First-principles data

compound & space group & method & result \\
\hline
monoclinic FeRuF$_{8}$ & C2/m & r2SCAN+U & V/N 15.6 Å3/atom \\
triclinic SbH$_{2}$AsO$_{6}$ & P1 & r2SCAN+rVV10 & total magnetic moment per atom 0.00 μB per atom \\
BiAsO3 & P21/m & PBE & total magnetic moment per atom 0.00 μB per atom \\
monoclinic Cr$_{2}$PoO$_{6}$ & C2/c & r2SCAN+rVV10 & total magnetic moment per atom 0.00 μB per atom \\